First-principles data

PET-OMAD-S (machine-learned potential) run on SnGe13 [P1, triclinic], As incorporated on the Ge sublattice (site 12 of 13), 1 in 26 finished: substitution energy = 0.39 eV
PET-MAD-S 1.6 (machine-learned potential) run on WMoP2Sb2 [Cm] finished: shear modulus (Hill average) = 98.25 GPa, Young's modulus (Hill average) = 238.7 GPa, Poisson's ratio (Hill average) = 0.215